First-principles data

Al$_3$N$_3$V$_4$Zr$_2$ (space group No. 15) / r2SCAN / EFG tensor eigenvalue V$_{zz}$ for Zr: 0.46 ×10²¹ V/m² / EFG asymmetry parameter η at the Zr site: 0.32 / abs(C$_Q$) for Zr: 1.98 MHz / Zr NQR frequency ν$_{NQR}$ (highest line): 0.581 MHz
Zr2Cu2Si3 (space group Cmcm) / r2SCAN / EFG tensor eigenvalue V$_{zz}$ for Cu: -1.87 ×10²¹ V/m² / EFG asymmetry parameter η at the Cu site: 0.42 / abs(C$_Q$) for Cu: 9.95 MHz / Cu NQR frequency ν$_{NQR}$ (highest line): 5.12 MHz